{"compound": "thermal atomic layer deposition of W on W(110) using WH2Cp2 followed by O2", "system": "doses: 10 Pa for 2 s then 100 Pa for 10 s, with 5 s purges", "method": "a mean-field microkinetic model on rev-vdW-DF2 (worse than guessing on published processes)", "remark": "this model missed its lab check; the growth of metal is probably false, as such processes give oxides; the precursor already loosens a ligand as it lands; the model has no sink for the precursor's carbon, so any that stays limits growth; saturation is unsure, as dense layers rebuild the surface; rests on which adsorbates are assumed to crowd each other; the precursor may go on decomposing, so the real window may end far lower; the film may be impure", "ALD window start temperature (temperature scan 50 to 400 °C) [°C]": 300}
{"compound": "thermal Ni(CH2CHCH2)Cp/N2H4 ALD of Ni on Ni(111)", "system": "doses: 10 Pa for 2 s then 100 Pa for 10 s, with 5 s purges", "method": "a mean-field microkinetic model on r2SCAN+rVV10//rev-vdW-DF2 (worse than guessing on published processes)", "remark": "this model missed its lab check; the model has no sink for the precursor's carbon, so any that stays limits growth; saturation is unsure, as dense layers rebuild the surface", "ALD window start temperature (temperature scan 50 to 400 °C) [°C]": 350}
{"compound": "Ru grown by thermal ALD on Ru(0001) with the Ru(chd)(CO)3/O2/H2 sequence", "system": "doses: 10 Pa for 2 s then 100 Pa for 10 s then 100 Pa for 10 s, with 5 s purges, chd: 1,3-cyclohexadiene", "method": "a mean-field microkinetic model on rev-vdW-DF2 (worse than guessing on published processes)", "remark": "this model missed its lab check; the model has no sink for the precursor's carbon, so any that stays limits growth; rests on which adsorbates are assumed to crowd each other; the precursor may go on decomposing, so the real window may end far lower; the film may be impure; by-products leave only because the model's crowding weakens their binding", "ALD window start temperature (temperature scan 50 to 400 °C) [°C]": 75}
{"compound": "thermal ALD of Rh on Rh(100) using Rh(C2H4)2(acac) and H2O", "system": "doses: 10 Pa for 2 s then 100 Pa for 10 s, with 5 s purges, acac: acetylacetonate", "method": "a mean-field microkinetic model on rev-vdW-DF2 (worse than guessing on published processes)", "remark": "this model missed its lab check; the model has no sink for the precursor's carbon, so any that stays limits growth; saturation is unsure, as dense layers rebuild the surface; rests on which adsorbates are assumed to crowd each other; the precursor may go on decomposing, so the real window may end far lower; the film may be impure", "ALD window start temperature (temperature scan 50 to 400 °C) [°C]": 225}